DFT results

compound	space group	system	functional	remark	result
Os	P6_3/mmc	free-standing [0001] nanowire (d = 1.24 nm), 37 atoms per unit cell	PBEsol on rescaled r2SCAN geometries	this method missed its lab check on elements' work functions	work function 5.08 eV
Cu substituting for W at the (112)[1-10] symmetric tilt grain boundary in C11b WSi2	-	one solute atom per 0.82 nm²	r2SCAN meta-GGA	not checked against measurements	segregation energy from a substitutional site in bulk WSi2 (negative if bound) (most stable site) -0.52 eV
Ruddlesden-Popper phase Sr5Ti4O13	-	C2/c film, (001) orientation, biaxial strain of +0.5%, a ≤ b along the ideal Ruddlesden-Popper axes	DFT-LDA	the same calculation in r2SCAN+rVV10 missed its lab check; functionals disagree on whether it's polar; r2SCAN+rVV10 missed a lab check of how strain shifts anatase's soft mode	soft-mode frequency along a 44 cm-1; soft-mode frequency along b 44 cm-1; soft-mode frequency along c 174 cm-1; soft-mode share of the ionic permittivity along a 0.43; soft-mode share of the ionic permittivity along b 0.43; soft-mode share of the ionic permittivity along c 0.13
gas-phase ion-pair formation e⁻ + GaMe2(O2CH) → GaMe(O2CH)⁺ + CH3⁻ + e⁻	-	-	PBE0-D3(BJ)//ωB97X-D3(BJ)	not checked against measurements	thermochemical threshold energy at 0 K 10.00 eV
TiSi2	Cmcm	freestanding 0.46-nm-thick (110)-oriented thin film, 8-atomic-layer slab with two Si-terminated surfaces, each cleaved 0.40 Å above the underlying Si layer	PBEsol on rescaled r2SCAN geometries	not checked against measurements	excess energy over the bulk crystal (0 K, surplus atoms referred to diamond Si) 0.713 eV/atom; excess energy per nominal surface area (0 K, surplus atoms referred to diamond Si) 1.86 J/m²
second transition state in the aqueous cleavage of the Si-O bond of SiH-O at a corner of the cage Si4O6, whose other corners bear H (a cluster model of hydrogen silsesquioxane) by HF with H3O⁺	-	3 further explicit waters, etchant at 1 mol/L, its parts already together, associative path; at this point: Si-O breaks and 2 H transfers	B3LYP-D4/C-PCM	-	Si-O distance (bond to the leaving group) 2.025 Å; magnitude of the imaginary frequency 274 cm-1
Cl solute at the fcc Cu Σ3 (112)[1-10] STGB	-	occupying Cu lattice sites, 3.19 solutes per nm²	LAK + Landauer transport	the same calculation in r2SCAN missed its lab check on pure metals' clean boundaries; may not be converged	specific resistance added to the clean boundary's 0.655 fΩ m²; specific resistance 0.764 fΩ m²; mean electron reflection probability 46.2 %; Landauer conductance per area 0.6049 ×10¹⁵ S/m²
beta-Si3N4	P6_3/m	pair made of a substitutional Mg impurity at the Si site and a substitutional C impurity at the Si site, C1-symmetric defect with net charge 0	RPBE at r2SCAN's lattice	further local modes may be missing	bond length C-N (the shortest at the defect) 1.320 Å
lanthanum-doped HfO2, monoclinic P21/c polymorph, 6.25% cation-site substitution, 1.56% of O sites vacant as compensation	-	film constrained in plane to the (001) net of the polar phase, biaxially strained by -3%, own lowest-energy orientation, alloy modeled by one Hf30La2O63 SQS	r2SCAN+rVV10	-	density 10.328 g/cm³; effective polar phonon frequency 353 cm-1
interstitial H in amorphous In-Ga-Zn oxide (In:Ga:Zn = 3:1:1)	-	168-atom sample no. 7	DD-PBE0 + transition-state theory with r2SCAN prefactors	a learned potential made the glass; the activation energy is too high, to judge by measurements	log10 of the defect's diffusivity in cm²/s (charge +1, at 100 °C) -17.9; log10 of the defect's diffusivity in cm²/s (charge +1, at 200 °C) -14.4; log10 of the defect's diffusivity in cm²/s (charge +1, at 300 °C) -12.1; log10 of the defect's diffusivity in cm²/s (charge +1, at 400 °C) -10.5
polar orthorhombic (Pca21) ZrO2 with Ti on 12.5% of the cation sites	-	no applied stress, random alloy modelled by one Zr28Ti4O64 SQS, single-domain, axis convention: 1 the longest axis, 3 parallel to P on the fluorite-referenced branch	DFT (PBEsol)	not checked against measurements	elastic constant C11 263 GPa; elastic constant C22 348 GPa; elastic constant C33 338 GPa; elastic constant C23 100 GPa; elastic constant C13 57 GPa; elastic constant C12 91 GPa
the aqueous cleavage of the Si-Si bond of Si(OH)3-SiH3 (a cluster model of silicon) by HF2⁻	-	3 further explicit waters, etchant at 1 mol/L, associative path	ωB97M-V/SMD//B3LYP-D4	this method missed its lab check	Gibbs energy of the reactant complex relative to the separated reactants (25 °C) 9.6 kJ/mol; Gibbs energy of the first transition state relative to the separated reactants (Si-F forms, 25 °C) 46.7 kJ/mol; Gibbs energy of the intermediate relative to the separated reactants (adduct, 25 °C) 27.1 kJ/mol; Gibbs energy of the second transition state relative to the separated reactants (Si-Si breaks and H transfer, 25 °C) 45.9 kJ/mol; Gibbs energy of the product complex relative to the separated reactants (25 °C) -124.6 kJ/mol
Cu at the Σ5 (001) twist grain boundary in fcc Rh	-	one solute atom per 0.72 nm²	DFT (PBEsol)	the same calculation in r2SCAN missed its lab check	segregation energy from a substitutional site in bulk Rh (negative if bound) (most stable site) -0.24 eV
zinc-blende BAs	-	interstitial N atom, most stable configuration on the diffusion path	r2SCAN meta-GGA	a rival form or path lies close; not checked against measurements	relaxation volume (charge -1, Fermi level at the valence band top) 12.1 Å³; relaxation volume (charge -1, Fermi level at the conduction band bottom) 13.2 Å³
amorphous In-Ga-Zn oxide (In:Ga:Zn = 1:1:4)	-	H atom (of a hydroxyl; nearest O at 0.985 and 1.71 Å; its O has Zn at 1.98 Å (which has 4 O), In at 2.06 Å (5 O)) at interstitial H (charge +1; as a hydroxyl; nearest metals Zn at 2.3 Å, Ga at 2.5 Å, Zn at 2.5 Å, In at 2.6 Å and Zn at 2.9 Å)	HSE06 on r2SCAN geometries	such values missed their lab check, which had only other elements; a learned potential made the glass; includes a lasting rearrangement of the glass	quadrupole coupling C_Q of ²H 0.225 MHz; field-gradient asymmetry η 0.07
the first transition state in the aqueous cleavage of the Si-Si bond of SiH2(OH)-Si(OH)3 (a cluster model of silicon) by water	-	3 further explicit waters, in pure water, associative path; at this point: Si-O forms and H transfer	ωB97M-V/SMD//B3LYP-D4	-	Si-Si Wiberg bond order (bond to the leaving group) 0.86; intrinsic atomic orbital charge on the central Si 0.81 e; intrinsic atomic orbital charge on the leaving Si 1.45 e; Si-O Wiberg bond order (forming bond) 0.52